Within RPBE, Hf2TiNbN4 [Pmmm] (-2% biaxial strain in the (100) plane) is found to have a density of states within about 0.2 eV of the Fermi level of 0.368 states/eV per atom.
HfTa2NbC4 [P2/m] was studied in DFT-PBEsol, where its formation energy equals -0.78 eV/atom.